First-principles data

| crystal | functional | minimum adsorbate–surface C–Zr distance [Å] | minimum adsorbate–surface C–Si distance [Å] | maximum C–C bond distance in the adsorbate [Å] |
|---|---|---|---|---|
| cyclo[CH2CH2CHCHCH] on the Si-terminated ZrSi2 (021) facet (axis convention c < a < b) | rev-vdW-DF2 | 2.84 | 1.95 | 1.55 |